Simulation summary

gaseous Ti(SH)4⁺, doublet, cation of: tetrakis(sulfanyl)titanium / ωB97X-D3(BJ) / min. Ti-S distance (centre to ligand): 2.210 angstrom / longest Ti–S distance from the central atom to a ligand: 2.317 angstrom / minimum S-Ti-S angle: 77 ° / widest S–Ti–S angle: 121 °
the reaction PH2* → PH* + H* on Mo(110) / r2SCAN+rVV10//rev-vdW-DF2 (remark: the same calculation in rev-vdW-DF2 missed its lab check) / reaction barrier measured from the adsorbed reactant: 0.01 eV
Ru(0001) surface with a 1/4 ML p(2×2) oxygen adlayer in hcp hollow sites, Al atom (in CH3Al; bonded to C, and to O and 2 Ru of the surface) of reacted AlHMe2 (split into CH4Al (on O and Ru) and CH3 (on Ru)), surface coverage 0.99 nm⁻² / PBEsol ΔSCF on r2SCAN+rVV10 geometries (remark: not checked against measurements; other products may be lower) / core-level Al 2p3/2 binding-energy shift (relative to Al bonded to H and 2 C in gaseous AlHMe2, after adding the adsorbate-free surface's work function): -1.43 eV
OH-terminated amorphous SiO2 (4.1 OH nm⁻²), tricarbonyl(cycloheptatriene)molybdenum adsorbed on a full inhibitor layer of trimethoxy(propyl)silane (bound by Si(nPr)(OMe)3 + H* → SiC5H13O2* + CH4O; 2.8 per nm²), less one molecule per cell,, 1.45 nm² periodic slab model / HSE06-D3(BJ)//r2SCAN+rVV10 (remark: not checked against measurements; one patch of a glass that a learned potential made; the slab has a lower form) / molecular E_ads, negative for exothermic adsorption: -1.00 eV
HfO2(-111) (monoclinic, fluorinated surface, 18.3 F/nm²), reaction Hf(CH3COO)2* + 2 F* → Hf vacancy + HfF2(CH3COO)2(g) at a top Hf atom (originally bonded to already come out onto the surface, 6.3 Å from its site, and has 6 F), reconstructed surface, 1.31 nm² cell / r2SCAN+rVV10 (remark: not checked against measurements; crowded by its periodic images; the surface has many rebuilt forms, and lower ones may exist; the surface is metastable, as it has a lower form) / energy to desorb the etch product: 3.77 eV
MgO in Fm-3m, As on O's site, neutral, 1 unpaired electron / HSE06 (partly with r2SCAN force constants) + T-matrix (remark: not checked against measurements; leaves out scattering by the defect's spin or reorientation) / resonance frequency for phonon scattering: 4.5 THz
cassiterite (SnO2), substitutional Mn impurity at the Sn site / r2SCAN with HSE06 band edges (remark: a further charge may be stable; this method missed its lab check) / sole stable charge state: 0.00 e
YPdGa intermetallic in Pnma, after r2SCAN structural relaxation, unit cell with b < a < c / LAK / areal ballistic conductance for transport normal to the (001) plane: 0.339 ×10¹⁵ S/m² / areal ballistic conductance for transport normal to the (100) plane: 0.498 ×10¹⁵ S/m² / areal ballistic conductance for transport normal to the (010) plane: 0.506 ×10¹⁵ S/m² / areal ballistic conductance for transport normal to the (110) plane: 0.523 ×10¹⁵ S/m² / areal ballistic conductance for transport normal to the (101) plane: 0.453 ×10¹⁵ S/m² / areal ballistic conductance for transport normal to the (011) plane: 0.472 ×10¹⁵ S/m²